Simulation summary

## the aqueous cleavage of the Si-N bond of SiF3-N(SiH3)2 (a cluster model of silicon nitride) by H3PO4, 2 further explicit waters, etchant at 1 mol/L, associative path
ωB97M-V/SMD//B3LYP-D4 results
remark: this method missed its lab check
ΔG‡ of TS4 measured from the separated reactants (Si–O bond-forming step, 25 °C): 36.0 kJ/mol
free energy ΔG of the fourth reaction intermediate referenced to infinitely separated reactants (adduct, 25 °C): -1.1 kJ/mol
Gibbs free energy of TS5 (H transfer) relative to the separated reactants at 25 °C: -0.8 kJ/mol
G_rel of the 5th intermediate (adduct, T = 25 °C, referenced to separated reactants): -9.0 kJ/mol
Gibbs energy of the sixth transition state relative to the separated reactants (Si-N breaks and H transfer, 25 °C): 15.3 kJ/mol
Gibbs free energy of the product complex relative to the separated reactants at 25 °C: -19.8 kJ/mol

## wet-etch step in which HF and H3O⁺ cleave the Si-O bond of Si(CH2CH2CF3)(OH)2-OSiH3, a cluster representing a low-κ film or a silane monolayer, in aqueous solution, associative mechanism, 3 additional explicit waters, preformed etchant complex at 1 mol/L
ωB97M-V/C-PCM//B3LYP-D4 results
remark: this method missed its lab check
ΔG‡ of TS4 (Si–O bond scission) measured from the separated reactants at 25 °C: 49.2 kJ/mol
Gibbs free energy of the product complex relative to the separated reactants at 25 °C: 21.7 kJ/mol

## the aqueous cleavage of the Ge-O bond of GeF3-OSi(OH)3 (a cluster model of a silicate of Ge) by water, 3 further explicit waters, in pure water, associative path
ωB97M-V/C-PCM//B3LYP-D4 results
remark: this method missed its lab check; in ωB97M-V/SMD it lies below a neighboring minimum, so is no barrier from that side
TS4 Gibbs energy ΔG referenced to the separate reactants at 25 °C (transfer of hydrogen): -15.9 kJ/mol

## Ge-N cleavage by aqueous HF2⁻ etchant on surface-oxidized Ge nitride (surface cluster model GeF3-NH2), associative pathway, 3 additional explicit waters, etchant concentration 1 mol/L
ωB97M-V/C-PCM//B3LYP-D4 results
remark: this method missed its lab check
relative Gibbs energy of transition state 4 with respect to the separated reactants, Ge-F bond forming and H transfer, at 25 °C: -40.0 kJ/mol
free energy ΔG of the fourth reaction intermediate referenced to infinitely separated reactants (adduct, 25 °C): -103.7 kJ/mol
Gibbs free energy of the fifth transition state (Ge–N bond cleavage) relative to the separated reactants at 25 °C: -41.2 kJ/mol
Gibbs free energy of the product complex relative to the separated reactants at 25 °C: -126.5 kJ/mol

## HF2⁻ attack on a TaO(OH)2-OTaO(OH)2 cluster representing Ta2O5 with Ta–O bond rupture in aqueous medium, plus 4 explicit H2O, etchant conc. 1 M, route beginning with attachment of the incoming group to the metal
PBE0-D3(BJ)/SMD//B3LYP-D4 results
remark: this method missed its lab check; includes the metal's uptake of water; the metal may hold too few waters; forms with a further bridge, which can be much lower, were left out
ΔG‡ of TS4 (Ta–O bond scission) measured from the separated reactants at 25 °C: -78.3 kJ/mol
Gibbs free energy of the product complex relative to the separated reactants at 25 °C: -101.6 kJ/mol

## the aqueous cleavage of the Si-O bond of Si(OH)F2-OSiH3 (a cluster model of SiO2) by acid hydrolysis with H3O⁺, 6 further explicit waters, etchant at 1 mol/L, associative path
LC-ωPBE-D3(BJ)/SMD//B3LYP-D4 results
remark: this method missed its lab check; in ωB97M-V/SMD it lies below a neighboring minimum, so is no barrier from that side; probably too high, as the hydronium must stay beside the bond
ΔG‡ of TS4 (Si–O bond scission) measured from the separated reactants at 25 °C: 61.6 kJ/mol